First-principles data

Li₂CaHf₂N₄ in R3̄m, no. 166 by r2SCAN => mass density 7.65 g cm⁻³, decomposition energy (negative if stable) 0 meV atom⁻¹, cohesive energy Ec 5.69 eV per atom
CuAlTe₂ (001) in P4̄m2, no. 115 by HSE06, as a correction to r²SCAN+rVV10 => HSE06 ionization potential 4.97 eV, EA (HSE06, most stable surface) 3.30 eV
GeSi₇C₈ in R3m, no. 160 by r2SCAN => total magnetic moment per atom 0.00 μ_B/atom
CsRh₄GeSiAs in P4/mmm, no. 123 by r2SCAN => incompressibility 63 GPa
Na₂Hf₂Al₆C₇ in P3̄m1, no. 164 by r2SCAN => mass density 4.71 g cm⁻³, decomposition energy (negative if stable) 94 meV atom⁻¹, cohesive energy Ec 5.58 eV per atom, density of states at the Fermi energy 0.24 per eV per atom
CaTaO₃ (012) in Pnma, no. 62 by r2SCAN => surface energy σ 1.26 J/m²
ZrTl (112) in Cmcm, no. 63 by r2SCAN => surface energy σ 1.04 J/m²
MoSeCl in P-1, interstitial H by the study of a defect (r²SCAN+rVV10, against HSE06's band edges) => defect formation enthalpy at mid-gap EF under the growth conditions most favourable to the defect 2.01 eV
Ta3Be2B4 in C2/m by r2SCAN => calculated Eg 0.00 eV
GaAl₂Se₂S₂ in P3̄m1, no. 164 by HSE06 => calculated Eg 2.41 eV
TaIr₄Sb in I4/mmm, no. 139 by r2SCAN => volume per atom 17.9 Å3/atom
CsBO₂ in R3̄m, no. 166 by r²SCAN+rVV10 => total magnetic moment per atom 0.00 μ_B/atom